First-principles data

formula  functional  remark  0 K thermochemical limit for the reaction [eV]
gas-phase dissociative electron attachment e⁻ + AlH(nPr) → AlH⁻ + nPr  PBE0-D3(BJ)//ωB97X-D3(BJ)  not checked against measurements  1.51
gas-phase dissociative electron attachment e⁻ + Re(O)Me → ReO + CH3⁻  r2SCAN-D4//ωB97X-D3(BJ)  not checked against measurements; a ground state's spin is unsure; lacks the spin-orbit correction  3.35
the gas-phase ion-pair formation e⁻ + Nb(NH2)2 → Nb(NH2)⁺ + NH2⁻ + e⁻  PBE0-D3(BJ)//ωB97X-D3(BJ)  not checked against measurements  9.97
ZrOF + F⁺ + 2e⁻ channel in the electron ionization of gas-phase ZrOF2  ωB97M-V//ωB97X-D3(BJ)  not checked against measurements  24.00
gas-phase dissociative ionization e⁻ + GaF3(OMe2) → GaF2(OMe2) + F⁺ + 2 e⁻  r2SCAN-D4//ωB97X-D3(BJ)  not checked against measurements  23.02
gas-phase dissociative ionization e⁻ + MoO2(OiPr) → MoO(OiPr) + O⁺ + 2 e⁻  B2GP-PLYP-D3(BJ)//ωB97X-D3(BJ)  not checked against measurements  20.24
gas-phase reaction e + Rh(NH2) → NH2⁺ + Rh + 2e  B2GP-PLYP-D3(BJ)//ωB97X-D3(BJ)  not checked against measurements; a ground state's spin is unsure; an atom's spin-orbit lowering may be too small  13.57
dissociative ionization of gaseous YH by electron impact to form Y⁺ + H + 2 e⁻  PBE0-D3(BJ)//ωB97X-D3(BJ)  not checked against measurements; a ground state's spin is unsure  8.88
the gas-phase dissociative electron attachment e⁻ + WO2H → WO2⁻ + H  PBE0-D3(BJ)//ωB97X-D3(BJ)  not checked against measurements  1.18
the gas-phase dissociative ionization e⁻ + FeH2(CO)2 → FeH(CO)2 + H⁺ + 2 e⁻  PBE0-D3(BJ)//ωB97X-D3(BJ)  not checked against measurements; a ground state's spin is unsure  16.09
the gas-phase dissociative ionization e⁻ + SnCl3(NHtBu) → SnCl3 + NHtBu⁺ (rearranged) + 2 e⁻  PBE0-D3(BJ)//ωB97X-D3(BJ)  not checked against measurements  7.67
gas-phase electron–SiHClBrI collision process yielding the SiHClBr⁺ fragment ion, a neutral I atom and 2 free electrons  ωB97M-V//ωB97X-D3(BJ)  not checked against measurements  10.69
dissociative electron attachment to gas-phase IrO4 yielding IrO3⁻ + O  ωB97M-V//ωB97X-D3(BJ)  not checked against measurements; unsure, as CCSD(T) disagrees  -1.36
gas-phase dissociative electron attachment e⁻ + Mg(OMe)2 → Mg(OMe) + OCH3⁻  ωB97M-V//ωB97X-D3(BJ)  not checked against measurements  2.60
gas-phase electron–ReO2Cl collision process yielding the ReO2⁺ fragment ion, a neutral Cl atom and 2 free electrons  B2GP-PLYP-D3(BJ)//ωB97X-D3(BJ)  not checked against measurements; a ground state's spin is unsure  13.90
gas-phase ion-pair formation e⁻ + CoCp(OH2) → Co(OH2)⁺ + Cp⁻ + e⁻  B2GP-PLYP-D3(BJ)//ωB97X-D3(BJ)  not checked against measurements  7.71